Computed values

The (110) surface of TaNbC2 in P4/mmm (4.5 Å film) was studied in r2SCAN+D3(BJ), where its mean density of states in a window of roughly ±0.2 eV centred on E$_{F}$ equals 0.373 states/eV per atom.

the orthorhombic Co$_{2}$PtAl (110) surface in Pmmm, orthorhombic (4.3 Å thick film) was studied in GGA-PBEsol, where its mean density of states in a window of roughly ±0.2 eV centred on E$_{F}$ equals 1.361 states/eV per atom, its spin polarization near the Fermi level equals -73.87 % and its maximum spin magnetic moment on a single atom equals 1.579 Bohr magnetons.

Within r2SCAN meta-GGA, L11 NiCu in R$\bar{3}$m, rhombohedral (remark: doubtful) is found to have a mean density of states in a window of roughly ±0.2 eV centred on E$_{F}$ of 0.759 states/eV per atom, a spin polarization near the Fermi level of -45.94 % and a maximum spin magnetic moment on a single atom of 0.344 Bohr magnetons.

the hexagonal Na$_{2}$LiSn (10$\bar{1}$0) surface in P6$_{3}$/mmc, hexagonal (13.0 Å thick film) was studied in DFT-LDA, where its mean density of states in a window of roughly ±0.2 eV centred on E$_{F}$ equals 0.549 states/eV per atom.

Within r2SCAN meta-GGA, the orthorhombic MnCoP (010) surface in Pnma, orthorhombic (3.4 Å thick film) is found to have a mean density of states in a window of roughly ±0.2 eV centred on E$_{F}$ of 0.725 states/eV per atom, a spin polarization near the Fermi level of -20.30 % and a maximum spin magnetic moment on a single atom of 3.364 Bohr magnetons.

rhombohedral Cu$_{4}$Al$_{3}$ in R$\bar{3}$m, rhombohedral was studied in GGA-PBEsol, where its mean density of states in a window of roughly ±0.2 eV centred on E$_{F}$ equals 0.315 states/eV per atom.

A (001)-oriented surface of bunsenite (nickel(II) oxide) (6.3 Å thick film) was studied in GGA-PBE (remark: not the ground state; doubtful), where its mean density of states in a window of roughly ±0.2 eV centred on E$_{F}$ equals 0.832 states/eV per atom and its spin polarization near the Fermi level equals -13.92 %.

Within GGA-PBEsol, the orthorhombic VSn$_{2}$ (010) surface in Fddd, orthorhombic (4.7 Å thick film) is found to have a mean density of states in a window of roughly ±0.2 eV centred on E$_{F}$ of 0.953 states/eV per atom.

Within GGA-PBE, Hf3CN2 in I4/mmm is found to have a mean density of states in a window of roughly ±0.2 eV centred on E$_{F}$ of 0.234 states/eV per atom.

monoclinic TiTa$_{2}$Nb$_{2}$N$_{5}$ in C2/m, monoclinic was studied in r2SCAN+SOC, where its mean density of states in a window of roughly ±0.2 eV centred on E$_{F}$ equals 0.337 states/eV per atom.

Within r2SCAN meta-GGA, the tetragonal LaNiBN (100) surface in P4/nmm, tetragonal (3.8 Å thick film) is found to have a mean density of states in a window of roughly ±0.2 eV centred on E$_{F}$ of 0.590 states/eV per atom.

Within r2SCAN+rVV10, the rock-salt titanium monocarbide (001) surface (6.4 Å thick film) is found to have a mean density of states in a window of roughly ±0.2 eV centred on E$_{F}$ of 0.170 states/eV per atom.

Within GGA-PBEsol, the orthorhombic PdNiGe$_{2}$ (100) surface in Pmn2$_{1}$, orthorhombic (5.3 Å thick film) is found to have a mean density of states in a window of roughly ±0.2 eV centred on E$_{F}$ of 0.443 states/eV per atom.

Within PBE+D3(BJ), a nanosheet of trigonal triniobium octachloride in P$\bar{3}$m1, trigonal (2 monolayers) is found to have a mean density of states in a window of roughly ±0.2 eV centred on E$_{F}$ of 0.470 states/eV per atom.

Within PBE+D3(BJ), a nanosheet of rhombohedral Bi$_{3}$Se$_{4}$ in R$\bar{3}$m, rhombohedral (layer number N = 1) is found to have a mean density of states in a window of roughly ±0.2 eV centred on E$_{F}$ of 0.331 states/eV per atom.

the tetragonal RuRhAl$_{2}$ (110) surface in P4/mmm, tetragonal (6.3 Å thick film) was studied in r2SCAN meta-GGA, where its mean density of states in a window of roughly ±0.2 eV centred on E$_{F}$ equals 0.668 states/eV per atom.

A (101) film of CuO (about 8 Å thick) was studied in PBE+D3(BJ), where its mean density of states in a window of roughly ±0.2 eV centred on E$_{F}$ equals 0.691 states/eV per atom.

the monoclinic CoPdSi$_{2}$ (001) surface in P2$_{1}$, monoclinic (4.6 Å thick film) was studied in r2SCAN meta-GGA, where its mean density of states in a window of roughly ±0.2 eV centred on E$_{F}$ equals 0.486 states/eV per atom.

orthorhombic TiW in Cmmm, orthorhombic was studied in GGA-PBEsol, where its mean density of states in a window of roughly ±0.2 eV centred on E$_{F}$ equals 1.345 states/eV per atom and its average v$_{F}$ equals 4.155 10⁵ m/s.

the rhombohedral germanium triphosphide (10$\bar{1}$1) surface in R$\bar{3}$m, rhombohedral (15.4 Å thick film) was studied in GGA-PBE, where its mean density of states in a window of roughly ±0.2 eV centred on E$_{F}$ equals 0.206 states/eV per atom.

orthorhombic Hf$_{2}$Zr$_{3}$C$_{2}$N$_{3}$ in Immm, orthorhombic was studied in GGA-PBEsol, where its mean density of states in a window of roughly ±0.2 eV centred on E$_{F}$ equals 0.250 states/eV per atom.

the B20-type rhodium germanide (001) surface (4.8 Å thick film) was studied in GGA-PBEsol (remark: doubtful), where its mean density of states in a window of roughly ±0.2 eV centred on E$_{F}$ equals 0.384 states/eV per atom.

Within GGA-PBE, the tetragonal TaP$_{4}$ (101) surface in P4/mmm, tetragonal (5.4 Å thick film) is found to have a mean density of states in a window of roughly ±0.2 eV centred on E$_{F}$ of 0.441 states/eV per atom.

Within rVV10, trigonal HfSTe in P3m1, trigonal is found to have a mean density of states in a window of roughly ±0.2 eV centred on E$_{F}$ of 0.225 states/eV per atom and an average v$_{F}$ of 3.871 10⁵ m/s.

the hexagonal SrLa (11$\bar{2}$0) surface in P$\bar{6}$m2, hexagonal (9.6 Å thick film) was studied in GGA-PBEsol, where its mean density of states in a window of roughly ±0.2 eV centred on E$_{F}$ equals 1.849 states/eV per atom.

Within GGA-PBEsol, the (100) surface of ThSbTe in P4/nmm (4.4 Å film) (remark: doubtful) is found to have a mean density of states in a window of roughly ±0.2 eV centred on E$_{F}$ of 0.745 states/eV per atom.

Within GGA-PBE, the (100) surface of TaVP2 in Imm2 (9.7 Å film) is found to have a mean density of states in a window of roughly ±0.2 eV centred on E$_{F}$ of 0.687 states/eV per atom.

Within GGA-PBEsol, the orthorhombic iron monoboride (001) surface in Cmcm, orthorhombic (5.9 Å thick film) is found to have a mean density of states in a window of roughly ±0.2 eV centred on E$_{F}$ of 0.802 states/eV per atom, a spin polarization near the Fermi level of -52.61 % and a maximum spin magnetic moment on a single atom of 1.690 Bohr magnetons.

Within PBE+D3, a nanosheet of tetragonal SnCuO$_{2}$ in P4mm, tetragonal (layer number N = 1) is found to have a mean density of states in a window of roughly ±0.2 eV centred on E$_{F}$ of 0.225 states/eV per atom.

A slab model of the (110) surface of IrCuAl$_{2}$ (around 8 angstroms thick, outermost aluminum swapped out for titanium) was studied in GGA-PBEsol, where its mean density of states in a window of roughly ±0.2 eV centred on E$_{F}$ equals 0.618 states/eV per atom, its spin polarization near the Fermi level equals 3.99 % and its maximum spin magnetic moment on a single atom equals 0.071 Bohr magnetons.

Within GGA-PBE, a nanosheet of 2H-tantalum(IV) sulfide (4 monolayers) is found to have a mean density of states in a window of roughly ±0.2 eV centred on E$_{F}$ of 0.741 states/eV per atom.

Within r2SCAN+D3(BJ), a nanosheet of orthorhombic silver difluoride (layer number N = 1) is found to have a mean density of states in a window of roughly ±0.2 eV centred on E$_{F}$ of 0.822 states/eV per atom.